Task: estimate the r²SCAN ΔSCF on r²SCAN+rVV10 geometries result for a surface Zr atom (bonded to 8 O; 4.6 Å below the adsorbate-free surface's top heavy atom; one of 2 alike) beside reacted F2 (split into 2 × F (on Zr)) on ZrO2(-111) (monoclinic, clean surface) (adsorption density 0.75 nm⁻²) (remark: its lab check passed, but had no case like this; other products may be lower; less sure for a transition metal in a compound).
Answer: core-level Zr 3d5/2 binding-energy shift (relative to the substrate's own line) -0.10 eV, initial-state part of the Zr 3d5/2 shift (relative to the substrate's own line) -0.07 eV and final-state (screening) part of the Zr 3d5/2 shift (relative to the substrate's own line) -0.03 eV

Task: estimate the HISS result for H_i near the a-Al2O3/a-In3GaZn2O8 interface (2.8 Å from interface 1 in a-In3GaZn2O8, bonded to 1 O for q = +1 and to 1 In + 1 Zn for q = -1) (remark: one site in one model; one charge is only metastable; its depth differs with its charge; the same calculation in HSE06 missed its lab check).
Answer: transition level above valence band of amorphous In3GaZn2O8 (+1/0) 5.52 eV

Task: estimate the r²SCAN result for an In atom (neighbours O at 2.00, 2.01, 2.13, 2.14 and 2.55 Å; nearest metal Ga at 3.24 Å; 3.0 Å from the defect) at an O vacancy (charge +2; the missing O was bonded to 4 In; nearest metals In at 2.3 Å, In at 2.3 Å, In at 2.5 Å, In at 3.0 Å and In at 3.2 Å) in amorphous In-Ga oxide (In:Ga = 3:1) (remark: such values missed their lab check, which had only other elements; a learned potential made the glass; includes a lasting rearrangement of the glass).
Answer: quadrupole coupling C_Q of ¹¹⁵In -412 MHz and field-gradient asymmetry η 0.37

Task: estimate the r²SCAN result for the Ge_Ti defect in ordered PbZr0.5Ti0.5O3 [R3m] (remark: this charge state isn't settled).
Answer: distance from the Ge atom to its nearest neighbour, O (charge -2) 2.06 Å and displacement of the Ge atom from the lattice site (charge -2) 0.09 Å